First-principles data

Calculations on rubidium iron fluoride (RbFeF4) (space group Pbcn, orthorhombic) with r2SCAN+U yield a magnetic moment of 0.00 μB per atom.
With PBE, we obtain for ordered Bi2Te1.25S1.75 (space group Pm, monoclinic) a volume of 31.6 Å³ per atom.
Calculations on PbCN2 (space group Pnma, orthorhombic) with r2SCAN with spin-orbit coupling yield a spin splitting at the valence edge in r2SCAN of 0.000 meV, a Rashba coefficient of the valence edge in r2SCAN of 0.00 eV Å, a spin splitting at the conduction edge in r2SCAN of 0.000 meV, a Rashba coefficient of the conduction edge in r2SCAN of 0.00 eV Å and a valley splitting of the valence edge in r2SCAN of 0.000 meV.
Calculations on V3TeBr4Cl3 (space group P1) with r2SCAN+U+rVV10 yield a volume of 25.9 Å³ per atom.
With r2SCAN, we obtain for W4Ga intermetallic (space group R-3m, rhombohedral) a density of 17.11 g/cm³, an energy above competing phases of 130 meV/atom, a cohesive energy of 6.83 eV/atom and a states at Fermi level of 0.43 per eV per atom.
Calculations on lanthanum iron oxide (La4Fe3O12) (space group C2, monoclinic) with r2SCAN+U yield a formation energy of -2.57 eV per atom.
Calculations on gadolinium vanadium telluride (GdV3Te6) (space group P-1, triclinic) with r2SCAN+rVV10 yield a density of 6.25 g/cm³, an energy above competing phases of 83 meV/atom, a cohesive energy of 4.18 eV/atom and a states at Fermi level of 0.35 per eV per atom.
With r2SCAN, we obtain for thorium osmium boride (ThOs2B2) (space group Fddd, orthorhombic) (no spin) a formation energy of -0.57 eV per atom.
With PBE, we obtain for lutetium gold oxide (LuAuO2) (space group R-3m, rhombohedral) a density of 10.43 g/cm³ and a cohesive energy of 5.56 eV/atom.
Calculations on ZrMg2Cl2F6 (space group C2/m, monoclinic) with r2SCAN yield a volume of 18.4 Å³ per atom.
Calculations on calcium nitride (Ca2N) (space group R-3m, rhombohedral) with r2SCAN+rVV10 yield a magnetic moment of 0.00 μB per atom.
Calculations on Cu2NiO4 (space group R3m) with r2SCAN yield a density of 6.04 g/cm³, an energy above competing phases of 50 meV/atom, a cohesive energy of 4.19 eV/atom and a states at Fermi level of 0.26 per eV per atom.
With r2SCAN, we obtain for lithium zinc indium phosphide (LiZnIn2P3) (space group I-4m2, tetragonal) a formation energy of -0.46 eV per atom.
Calculations on FePO4 (space group C2, monoclinic) with r2SCAN+U yield a magnetic moment of 0.00 μB per atom.
Calculations on Ge3SbI5 (space group P3m1, trigonal) with r2SCAN+rVV10 yield a magnetic moment of 0.00 μB per atom.
Calculations on thallium mercury gallium selenide (TlHg2GaSe4) (space group I222, orthorhombic) with r2SCAN yield a magnetic moment of 0.00 μB per atom.
With r2SCAN+rVV10, we obtain for V2Nb2O7F5 (space group P1, triclinic) a density of 3.02 g/cm³, an energy above competing phases of 63 meV/atom and a cohesive energy of 5.91 eV/atom.
Calculations on cesium cobalt palladium fluoride (Cs2CoPdF6) (space group P4/mmm, tetragonal) with r2SCAN+U yield a formation energy of -2.39 eV per atom.
Calculations on FeK2IO6 (space group Fm-3m, cubic) with r2SCAN+rVV10 yield a density of 4.97 g/cm³, an energy above competing phases of 23 meV/atom and a cohesive energy of 3.81 eV/atom.
Calculations on thallium palladium telluride (TlPd2Te3) (space group P-3m1, trigonal) with r2SCAN yield a spin polarisation of the current, negative for the minority spin of 0.0 %.
With r2SCAN+rVV10, we obtain for BaSb2N4 (space group P2_1, monoclinic) a computed band gap of 1.87 eV.
Calculations on ordered Hg0.5Cd0.5S (space group I-42d, tetragonal) with r2SCAN+rVV10 yield a volume of 25.3 Å³ per atom.
Calculations on scandium iron silicide (ScFe2Si2) (space group I4/mmm, tetragonal) with r2SCAN yield a magnetic moment of 0.97 μB per atom.
Calculations on vanadium nickel silicide (V2Ni3Si) (space group R-3m, rhombohedral) with r2SCAN (remark: the magnetic order is undecided) yield a magnetic moment of 0.20 μB per atom.
Calculations on SrLaTcN4 (space group Pnma) with r2SCAN+rVV10 yield a density of 5.78 g/cm³, an energy above competing phases of 8 meV/atom and a cohesive energy of 5.68 eV/atom.
Calculations on ordered GeSe0.5S0.5 (space group Pmn2_1, orthorhombic) with a fit to the RPA's screening (on r2SCAN's bands) yield an inverse range of the screening of 1.23 Å⁻¹.
Calculations on cesium hafnium selenide (Cs2HfSe3) (space group Cmcm, orthorhombic) with r2SCAN yield a density of 5.01 g/cm³ and a cohesive energy of 4.18 eV/atom.
Calculations on HfF4 (space group Pnma) with HSE06 yield a computed band gap of 8.34 eV.
Calculations on Pt8Cu5Al2 intermetallic (space group I-4, tetragonal) with r2SCAN yield a computed band gap of 0.00 eV.
Calculations on SrPt4Si4 (space group P42/nmc) with r2SCAN yield a formation energy of -0.74 eV per atom.
With HSE06, we obtain for calcium manganese oxide (CaMn2O4) (space group Fddd, orthorhombic) a magnetic moment of 0.00 μB per atom.
With r2SCAN, we obtain for yttrium nickel zinc silicide (Y3Ni2Zn2Si4) (space group C2/m, monoclinic) a magnetic moment of 0.00 μB per atom.